Calculated properties

crystal; space group; system; functional; remark; average Fermi velocity [×10⁵ m/s]
La2Zn3Ge6; Cmcm, #63; r2SCAN-optimized geometry with lattice parameters c < a < b; LAK; -; 4.95
Zr5Te4; I4/m, #87; r2SCAN-relaxed structure; PBEsol; -; 2.94
D022 TaPd3; I4/mmm; r2SCAN structure; r2SCAN with spin–orbit coupling; -; 6.22
TiCu4; Pnma, #62; relaxed using the r2SCAN functional, b the shortest axis and c the longest; PBEsol; -; 3.43
B2 ruthenium aluminide; -; r2SCAN-relaxed structure; r2SCAN with spin–orbit coupling; -; 7.21
LaIr2B2C; I4/mmm, #139; r2SCAN-relaxed structure; LAK; -; 5.99
LuHCl; R-3m; r2SCAN structure; PBEsol; without dispersion, so weakly bound layers or chains may lie too far apart; 3.80
beta-YAl3; R-3m; r2SCAN structure; HSE06; -; 7.28
HfCu2P2; P-3m1; r2SCAN structure; HSE06; -; 7.03
famatinite-type Cu3AsSe4; -; r2SCAN-relaxed structure; PBEsol; -; 3.88
LaRuSi2; P2_1/m, #11; relaxed using the r2SCAN functional, b the shortest axis and c the longest; PBEsol; -; 4.69
Y2Ni3Si5; Ibam, #72; r2SCAN-optimized geometry with lattice parameters c < a < b; r2SCAN with spin–orbit coupling; -; 5.49
Lu4Ni13C4; Cmmm, #65; r2SCAN-optimized geometry with lattice parameters c < a < b; r2SCAN; -; 2.37
ZrCd; P4/nmm, #129; r2SCAN-relaxed structure; LAK; -; 5.67
BaOs2P2; I4/mmm; r2SCAN structure; LAK; -; 5.31
Hf5Rh2In4; Pbam, #55; r2SCAN-optimized geometry with lattice parameters c < a < b; LAK; -; 5.64
Nb4N5; I4/m, #87; r2SCAN-relaxed structure; r2SCAN with spin–orbit coupling; -; 7.88
Pd13Ga5; C2/m; r2SCAN structure, axes b < c < a; HSE06; -; 7.38
TiCuGe; Pnma; r2SCAN structure, axes b < a < c; LAK; -; 2.66
Zr2Ni2In; P4/mbm, #127; r2SCAN-relaxed structure; r2SCAN with spin–orbit coupling; -; 4.04
LaNiSn; Pnma, #62; relaxed using the r2SCAN functional, b the shortest axis and a the longest; HSE06; -; 4.08
D022-TiGa3; -; r2SCAN-relaxed structure; LAK; -; 7.04
Ru3Al2B2; Cmmm, #65; r2SCAN-optimized geometry with lattice parameters c < a < b; r2SCAN with spin–orbit coupling; -; 4.70
Sr10Al4Si6O; Immm, #71; crystal structure from r²SCAN, cell edges a, b, c in order of increasing length; LAK; -; 4.01
YRhSi; Pnma, #62; relaxed using the r2SCAN functional, b the shortest axis and c the longest; r2SCAN with spin–orbit coupling; -; 3.94
Ni3ZnB2; C2/m; r2SCAN structure, axes b < c < a; HSE06; -; 5.83
Pt5ZnP; P4/mmm, #123; r2SCAN-relaxed structure; r2SCAN; -; 5.76
Rh5Ge3; Pbam; r2SCAN structure, axes c < a < b; r2SCAN with spin–orbit coupling; -; 2.49
A15 Nb3Os; Pm-3n; r2SCAN structure; r2SCAN with spin–orbit coupling; -; 4.83
Y2ReC2; Pnma, #62; relaxed using the r2SCAN functional, b the shortest axis and c the longest; r2SCAN with spin–orbit coupling; -; 3.23
C14 Laves phase CsNa2; P63/mmc; r2SCAN structure; r2SCAN with spin–orbit coupling; -; 5.54
LaNiGa; P2_1/c, #14; crystal structure from r²SCAN, cell edges a, b, c in order of increasing length; HSE06; -; 3.66